Relaxed structures from a DFT study of interstitial H at the perfect screw dislocation in BN (F-43m)

They can include metastable forms and reference structures, such as a clean host or a free molecule. Learned potentials proposed many of the starting structures, and made any amorphous part.

The defect in the perfect supercell (B288HN288, charge -1), relaxed in r2SCAN:
577
Lattice="13.2641 -12.5055 0 13.2641 12.5055 0 0 0 10.2107" pbc="T T T"
N 13.263 -10.937 0
B 14.734 -10.422 0
N 14.736 -8.858 0
N 10.319 -8.838 0.001
B 11.792 -8.326 -0.001
B 16.208 -8.342 -0.001
N 7.368 -6.76 0
N 11.792 -6.765 0
N 16.209 -6.779 0
B 8.843 -6.243 0
B 13.267 -6.249 -0.001
N 8.843 -4.683 -0.001
N 13.268 -4.688 -0.001
B 5.891 -4.164 -0.001
B 10.319 -4.165 -0.001
N 5.892 -2.604 -0.001
N 10.319 -2.606 -0.001
N 14.744 -2.606 -0.001
B 7.367 -2.085 -0.001
B 11.795 -2.086 -0.001
N 2.942 -0.524 -0.001
N 7.368 -0.526 -0.001
N 11.794 -0.526 -0.001
N 25.054 -0.511 0
N 20.611 -0.42 0.04
B 4.415 -0.004 -0.001
B 8.844 -0.006 -0.001
B 13.27 -0.004 -0.001
B 22.108 0.049 0.002
B 26.521 0.001 0
N 8.844 1.55 0
N 4.416 1.554 0
N 13.268 1.559 -0.001
N 17.687 1.574 0
N 22.109 1.604 0.004
B 5.891 2.073 0
B 10.321 2.071 0
B 14.742 2.083 -0.001
B 19.158 2.108 0.003
B 23.584 2.108 0
N 5.889 3.626 0.001
N 10.322 3.624 0.003
N 14.739 3.647 -0.001
N 19.157 3.668 0.001
B 7.367 4.144 0.004
B 11.791 4.159 0
B 16.212 4.172 -0.001
B 20.632 4.185 0.001
N 7.364 5.685 0.009
N 11.792 5.72 0.001
N 16.21 5.735 -0.001
B 8.858 6.192 0.023
B 13.26 6.249 -0.001
B 17.682 6.259 -0.001
N 8.867 7.697 0.041
N 17.681 7.821 -0.001
B 12.525 -10.417 1.276
N 12.527 -8.852 1.276
N 16.946 -8.864 1.276
B 9.58 -8.323 1.277
B 14 -8.335 1.276
N 9.58 -6.763 1.276
N 14.002 -6.772 1.276
N 18.421 -6.785 1.276
B 15.477 -6.254 1.275
B 6.63 -6.243 1.276
B 11.055 -6.247 1.276
N 6.63 -4.683 1.276
N 11.056 -4.686 1.276
N 15.479 -4.691 1.275
N 19.903 -4.702 1.27
B 8.105 -4.164 1.276
B 12.532 -4.168 1.276
B 16.959 -4.172 1.271
B 21.378 -4.185 1.254
N 3.679 -2.605 1.275
N 8.105 -2.605 1.276
N 12.532 -2.607 1.276
N 16.958 -2.606 1.273
N 21.375 -2.6 1.255
B 5.153 -2.084 1.276
B 9.581 -2.086 1.276
B 14.009 -2.086 1.275
B 18.441 -2.085 1.264
B 22.835 -2.084 1.264
N 0.733 -0.521 1.276
N 5.154 -0.525 1.276
N 9.582 -0.527 1.276
N 14.006 -0.524 1.275
N 18.424 -0.511 1.278
N 22.842 -0.505 1.274
B 2.204 -0.002 1.276
B 6.63 -0.005 1.276
B 11.058 -0.007 1.276
B 15.482 -0.001 1.275
B 19.892 0.045 1.289
B 24.312 0.006 1.273
N 2.207 1.561 1.276
N 6.63 1.552 1.277
N 11.058 1.551 1.277
N 15.478 1.564 1.276
N 19.888 1.602 1.29
N 24.317 1.575 1.276
B 3.681 2.08 1.276
B 8.107 2.072 1.278
B 12.531 2.078 1.276
B 16.951 2.088 1.276
B 21.368 2.108 1.28
N 8.108 3.624 1.28
N 12.531 3.639 1.276
N 16.948 3.654 1.276
N 21.369 3.669 1.279
B 9.588 4.141 1.286
B 5.158 4.16 1.275
B 14.002 4.166 1.276
B 18.42 4.181 1.277
N 9.593 5.681 1.295
N 14.001 5.729 1.276
N 18.419 5.742 1.276
B 6.637 6.236 1.273
B 11.053 6.239 1.279
B 15.471 6.254 1.275
N 11.052 7.808 1.276
N 15.47 7.817 1.275
B 12.517 8.334 1.274
B 16.942 8.34 1.275
N 12.518 9.9 1.273
B 13.99 10.42 1.274
B 19.171 -4.173 2.545
N 19.168 -2.607 2.547
B 16.223 -2.086 2.55
B 20.642 -2.085 2.539
B 10.313 8.333 2.549
N 13.262 -10.94 2.552
B 14.734 -10.422 2.552
N 14.736 -8.858 2.552
N 10.316 -8.848 2.552
B 11.79 -8.332 2.552
B 16.211 -8.339 2.552
N 7.367 -6.761 2.553
N 11.791 -6.769 2.552
N 16.213 -6.777 2.552
B 13.266 -6.251 2.552
B 17.69 -6.257 2.55
B 8.842 -6.245 2.552
N 8.843 -4.684 2.552
N 13.268 -4.689 2.552
N 17.692 -4.694 2.55
B 5.891 -4.164 2.552
B 10.319 -4.166 2.552
B 14.745 -4.17 2.551
N 5.892 -2.604 2.552
N 10.319 -2.607 2.552
N 14.745 -2.607 2.551
N 23.578 -2.605 2.55
B 2.94 -2.084 2.551
B 7.367 -2.084 2.552
B 11.796 -2.087 2.552
N 2.943 -0.522 2.552
N 7.368 -0.526 2.552
N 11.795 -0.528 2.552
N 16.215 -0.521 2.552
N 20.634 -0.509 2.554
N 25.051 -0.517 2.552
B 4.417 -0.002 2.552
B 8.844 -0.006 2.553
B 13.27 -0.004 2.552
B 17.691 0.001 2.551
B 22.106 0.007 2.55
B 26.522 0 2.552
N 4.419 1.559 2.552
N 8.845 1.55 2.553
N 13.269 1.558 2.552
N 17.685 1.571 2.554
N 22.106 1.577 2.553
B 5.894 2.078 2.552
B 10.322 2.07 2.555
B 14.742 2.082 2.552
B 19.157 2.104 2.557
B 23.578 2.091 2.552
N 5.895 3.639 2.552
N 10.324 3.625 2.558
N 14.74 3.646 2.552
N 19.155 3.666 2.556
B 7.372 4.158 2.552
B 11.794 4.159 2.554
B 16.211 4.172 2.552
B 20.631 4.183 2.554
N 7.372 5.719 2.553
N 11.795 5.722 2.554
N 16.21 5.735 2.552
B 8.848 6.238 2.553
B 13.263 6.25 2.552
B 17.682 6.26 2.552
N 8.845 7.807 2.552
N 13.261 7.814 2.552
N 17.681 7.821 2.552
B 14.731 8.337 2.551
N 14.732 9.9 2.551
B 11.781 10.42 2.55
B 12.524 -10.419 3.828
N 12.526 -8.854 3.828
N 16.948 -8.862 3.828
B 9.579 -8.329 3.828
B 14 -8.336 3.828
N 9.579 -6.766 3.828
N 14.002 -6.773 3.828
N 18.424 -6.78 3.828
B 15.478 -6.254 3.828
B 6.629 -6.243 3.828
B 11.054 -6.249 3.828
N 6.629 -4.683 3.828
N 11.055 -4.687 3.828
N 15.48 -4.691 3.828
N 19.901 -4.696 3.828
B 8.105 -4.164 3.828
B 12.532 -4.168 3.828
B 16.959 -4.171 3.828
B 21.376 -4.175 3.828
N 3.679 -2.604 3.828
N 8.105 -2.605 3.828
N 12.532 -2.608 3.828
N 16.957 -2.607 3.828
N 21.373 -2.606 3.828
B 5.153 -2.083 3.828
B 9.582 -2.086 3.828
B 14.009 -2.087 3.828
B 18.435 -2.086 3.828
B 22.842 -2.085 3.828
N 0.733 -0.52 3.828
N 5.155 -0.523 3.828
N 9.582 -0.528 3.828
N 14.006 -0.524 3.828
N 18.426 -0.519 3.828
N 22.843 -0.515 3.828
B 2.205 -0.001 3.828
B 6.63 -0.003 3.828
B 11.059 -0.008 3.828
B 15.481 -0.002 3.828
B 19.902 0.004 3.828
B 24.313 0.002 3.828
N 11.06 1.549 3.828
N 2.208 1.562 3.828
N 6.632 1.556 3.828
N 15.477 1.563 3.828
N 19.895 1.577 3.828
N 24.316 1.57 3.828
B 3.682 2.082 3.828
B 8.108 2.075 3.828
B 12.532 2.077 3.828
B 16.95 2.088 3.828
B 21.369 2.094 3.828
N 8.109 3.635 3.828
N 12.533 3.639 3.828
N 16.947 3.654 3.828
N 21.368 3.661 3.828
B 5.16 4.164 3.828
B 9.585 4.155 3.828
B 14.003 4.166 3.828
B 18.419 4.182 3.828
N 9.584 5.718 3.828
N 14.002 5.729 3.828
N 18.419 5.744 3.828
B 6.638 6.246 3.828
B 11.055 6.247 3.828
B 15.472 6.255 3.828
N 11.053 7.811 3.828
N 15.471 7.817 3.828
B 12.522 8.335 3.828
B 16.943 8.34 3.828
N 12.523 9.9 3.828
B 13.993 10.421 3.828
N 13.262 -10.94 5.104
B 14.734 -10.422 5.104
N 14.737 -8.858 5.104
N 10.316 -8.848 5.104
B 11.79 -8.332 5.104
B 16.211 -8.339 5.104
N 7.367 -6.761 5.103
N 11.791 -6.769 5.104
N 16.213 -6.777 5.104
B 13.266 -6.251 5.104
B 17.69 -6.257 5.106
B 8.842 -6.245 5.104
N 8.843 -4.684 5.104
N 13.268 -4.689 5.104
N 17.692 -4.694 5.106
B 5.891 -4.164 5.104
B 10.319 -4.166 5.104
B 14.745 -4.17 5.105
B 19.171 -4.173 5.111
N 5.892 -2.604 5.104
N 10.319 -2.607 5.104
N 14.745 -2.607 5.105
N 19.168 -2.607 5.109
N 23.578 -2.605 5.106
B 2.94 -2.084 5.105
B 7.367 -2.084 5.104
B 11.796 -2.087 5.104
B 16.223 -2.086 5.106
B 20.642 -2.085 5.117
N 2.943 -0.522 5.104
N 7.368 -0.526 5.104
N 11.795 -0.528 5.104
N 16.215 -0.521 5.104
N 20.634 -0.509 5.102
N 25.051 -0.517 5.105
B 4.417 -0.002 5.104
B 8.844 -0.006 5.104
B 13.27 -0.004 5.105
B 17.691 0.001 5.105
B 22.106 0.007 5.106
B 26.522 0 5.105
N 4.419 1.559 5.104
N 8.845 1.55 5.103
N 13.269 1.558 5.104
N 17.685 1.571 5.103
N 22.106 1.577 5.104
B 5.894 2.078 5.104
B 10.322 2.07 5.101
B 14.742 2.082 5.104
B 19.157 2.104 5.099
B 23.578 2.091 5.104
N 5.895 3.639 5.104
N 10.324 3.625 5.099
N 14.74 3.646 5.104
N 19.155 3.666 5.1
B 7.372 4.158 5.104
B 11.794 4.159 5.103
B 16.211 4.172 5.104
B 20.631 4.183 5.102
N 7.372 5.719 5.103
N 11.795 5.722 5.102
N 16.21 5.735 5.104
B 8.848 6.238 5.103
B 13.263 6.25 5.104
B 17.682 6.26 5.104
N 8.845 7.807 5.104
N 13.261 7.814 5.104
N 17.681 7.821 5.104
B 10.313 8.333 5.107
B 14.731 8.337 5.105
N 14.732 9.9 5.105
B 11.781 10.42 5.106
B 12.525 -10.417 6.381
N 12.527 -8.852 6.38
N 16.946 -8.864 6.38
B 9.58 -8.323 6.379
B 14 -8.335 6.38
N 9.58 -6.763 6.38
N 14.002 -6.772 6.38
N 18.421 -6.785 6.38
B 15.477 -6.254 6.381
B 6.63 -6.243 6.38
B 11.055 -6.247 6.38
N 6.63 -4.683 6.38
N 11.056 -4.686 6.38
N 15.479 -4.691 6.381
N 19.903 -4.702 6.386
B 8.105 -4.164 6.38
B 12.532 -4.168 6.381
B 16.959 -4.172 6.385
B 21.378 -4.185 6.403
N 3.679 -2.605 6.381
N 8.105 -2.605 6.38
N 12.532 -2.607 6.381
N 16.958 -2.606 6.383
N 21.375 -2.6 6.401
B 5.153 -2.084 6.381
B 9.581 -2.086 6.38
B 14.009 -2.086 6.381
B 18.441 -2.085 6.392
B 22.835 -2.084 6.392
N 0.733 -0.521 6.38
N 5.154 -0.525 6.38
N 9.582 -0.527 6.38
N 14.006 -0.524 6.381
N 18.424 -0.511 6.378
N 22.842 -0.505 6.382
B 2.204 -0.002 6.38
B 6.63 -0.005 6.38
B 11.058 -0.007 6.38
B 15.482 -0.001 6.381
B 19.892 0.045 6.367
B 24.312 0.006 6.383
N 2.207 1.561 6.38
N 6.63 1.552 6.379
N 11.058 1.551 6.379
N 15.478 1.564 6.381
N 19.888 1.602 6.367
N 24.317 1.575 6.38
B 3.681 2.08 6.38
B 8.107 2.072 6.378
B 12.531 2.078 6.38
B 16.951 2.088 6.38
B 21.368 2.108 6.376
N 8.108 3.624 6.376
N 12.531 3.639 6.38
N 16.948 3.654 6.38
N 21.369 3.669 6.378
B 9.588 4.141 6.37
B 5.158 4.16 6.381
B 14.002 4.166 6.38
B 18.42 4.181 6.379
N 9.593 5.681 6.361
N 14.001 5.729 6.381
N 18.419 5.742 6.38
B 6.637 6.236 6.384
B 11.053 6.239 6.377
B 15.471 6.254 6.381
N 11.052 7.808 6.38
N 15.47 7.817 6.381
B 12.517 8.334 6.382
B 16.942 8.34 6.381
N 12.518 9.9 6.383
B 13.99 10.42 6.382
N 20.611 -0.42 7.616
N 7.364 5.685 7.647
B 8.858 6.192 7.633
N 8.867 7.697 7.615
N 13.263 -10.937 7.656
B 14.734 -10.422 7.656
N 14.736 -8.858 7.656
N 10.319 -8.838 7.656
B 11.792 -8.326 7.657
B 16.208 -8.342 7.657
N 7.368 -6.76 7.656
N 11.792 -6.765 7.657
N 16.209 -6.779 7.656
B 17.685 -6.265 7.659
B 8.843 -6.243 7.657
B 13.267 -6.249 7.657
N 8.843 -4.683 7.657
N 13.268 -4.688 7.657
N 17.689 -4.697 7.658
B 5.891 -4.164 7.657
B 10.319 -4.165 7.657
B 14.745 -4.169 7.657
B 19.181 -4.184 7.673
N 5.892 -2.604 7.657
N 10.319 -2.606 7.657
N 14.744 -2.606 7.657
N 19.179 -2.6 7.671
N 23.557 -2.6 7.664
B 2.939 -2.085 7.657
B 7.367 -2.084 7.657
B 11.795 -2.086 7.657
B 16.223 -2.085 7.659
B 20.649 -1.98 7.68
N 2.942 -0.524 7.657
N 7.368 -0.526 7.657
N 11.794 -0.526 7.657
N 16.217 -0.519 7.657
N 25.054 -0.511 7.657
B 4.415 -0.004 7.657
B 8.844 -0.006 7.657
B 13.27 -0.004 7.657
B 17.694 0.005 7.657
B 22.108 0.049 7.654
B 26.521 0.001 7.656
N 8.844 1.55 7.656
N 4.416 1.554 7.657
N 13.268 1.559 7.657
N 17.687 1.574 7.656
N 22.109 1.604 7.652
B 5.891 2.073 7.656
B 10.321 2.071 7.656
B 14.742 2.083 7.657
B 19.158 2.108 7.653
B 23.584 2.108 7.656
N 5.889 3.626 7.655
N 10.322 3.624 7.654
N 14.739 3.647 7.657
N 19.157 3.668 7.655
B 7.367 4.144 7.652
B 11.791 4.159 7.656
B 16.212 4.172 7.657
B 20.632 4.185 7.656
N 11.792 5.72 7.655
N 16.21 5.735 7.657
B 13.26 6.249 7.657
B 17.682 6.259 7.657
N 13.258 7.813 7.658
N 17.681 7.821 7.657
B 10.291 8.32 7.663
B 14.729 8.336 7.658
N 14.73 9.899 7.658
B 11.768 10.42 7.661
B 12.531 -10.405 8.933
N 16.938 -8.875 8.933
N 12.532 -8.844 8.933
B 9.581 -8.321 8.933
B 14.002 -8.332 8.933
N 9.581 -6.761 8.933
N 14.003 -6.77 8.933
N 18.399 -6.821 8.933
B 15.477 -6.253 8.933
B 6.63 -6.243 8.933
B 11.056 -6.245 8.933
N 19.851 -4.807 8.933
N 6.63 -4.683 8.933
N 11.056 -4.685 8.933
N 15.478 -4.691 8.933
B 21.373 -4.583 8.933
B 8.105 -4.164 8.933
B 12.532 -4.167 8.933
B 16.959 -4.171 8.933
H 21.376 -3.498 8.933
N 3.678 -2.605 8.933
N 8.105 -2.605 8.933
N 12.532 -2.606 8.933
N 16.955 -2.604 8.933
B 5.153 -2.084 8.933
B 9.581 -2.085 8.933
B 14.008 -2.086 8.933
B 18.443 -2.084 8.933
N 21.369 -2.126 8.933
B 22.814 -1.98 8.933
N 0.731 -0.522 8.933
N 5.154 -0.525 8.933
N 9.582 -0.527 8.933
N 14.006 -0.523 8.933
N 18.428 -0.506 8.933
N 22.889 -0.421 8.933
B 2.202 -0.003 8.933
B 6.629 -0.005 8.933
B 11.057 -0.006 8.933
B 15.482 -0.001 8.933
B 19.896 0.049 8.933
B 24.329 0.044 8.933
N 2.204 1.558 8.933
N 6.629 1.551 8.933
N 11.058 1.552 8.933
N 15.478 1.564 8.933
N 19.891 1.604 8.933
N 24.333 1.601 8.933
B 3.676 2.075 8.933
B 8.106 2.072 8.933
B 12.531 2.078 8.933
B 16.952 2.089 8.933
B 21.37 2.113 8.933
N 8.107 3.623 8.933
N 12.53 3.639 8.933
N 16.949 3.654 8.933
N 21.37 3.672 8.933
B 5.145 4.143 8.933
B 9.586 4.144 8.933
B 14.001 4.166 8.933
B 18.421 4.181 8.933
N 9.592 5.684 8.933
N 14 5.729 8.933
N 18.42 5.742 8.933
B 6.607 6.194 8.933
B 11.049 6.236 8.933
B 15.471 6.254 8.933
N 11.044 7.803 8.933
N 15.47 7.816 8.933
B 12.511 8.333 8.933
B 16.942 8.339 8.933
N 12.515 9.899 8.933
B 13.987 10.419 8.933
B 17.685 -6.265 10.208
N 17.689 -4.697 10.209
B 14.745 -4.169 10.209
B 19.181 -4.184 10.194
N 19.179 -2.6 10.196
N 23.557 -2.6 10.203
B 2.939 -2.085 10.209
B 16.223 -2.085 10.208
B 20.649 -1.98 10.186
N 16.217 -0.519 10.21
B 17.694 0.005 10.21
N 13.258 7.813 10.209
B 10.291 8.32 10.203
B 14.729 8.336 10.209
N 14.73 9.899 10.209
B 11.768 10.42 10.205
